First-principles data

Q: What does r2SCAN give for Ca₃CuPd (010) [P2₁/m] (8.3 Å thick film)?
A: The mean distance to the nearest neighbour is 2.796 Å, the distance between the film's outermost nuclei is 7.097 Å and the shortest distance between two atoms is 2.314 Å.

Q: What does PBEsol give for a (11-20) film of TiAuAl (about 11 Å thick, with In for the outermost Al)?
A: The mean distance to the nearest neighbour is 2.645 Å, the height between the outermost atoms is 9.646 Å and the distance from a replaced site to the nearest atom of the rest of the film is 2.763 Å.

Q: What does PBEsol give for a (110) film of RaTe (about 13 Å thick, with Ba for the outermost Ra)?
A: The mean distance to the nearest neighbour is 3.450 Å, the height between the outermost atoms is 9.971 Å and the distance from a replaced site to the nearest atom of the rest of the film is 3.366 Å.

Q: What does PBEsol give for CdHgSSe (11-20) [P3m1] (6.3 Å thick film)?
A: The mean distance to the nearest neighbour is 2.503 Å, the distance between the film's outermost nuclei is 4.703 Å and the shortest distance between two atoms is 2.439 Å.